DFT results

Calculations on H at the Σ11 (332)[1-10] symmetric tilt grain boundary in fcc Cu (interstitially segregated, 0.83 solute atoms per square nanometre) with r2SCAN yield a smallest distance between an hydrogen atom and any copper atom of 1.72 Å, a Bader charge of the H solute of -0.29 e and an extra boundary-normal displacement of the grains compared with the clean boundary (positive = expansion) of 0.01 Å.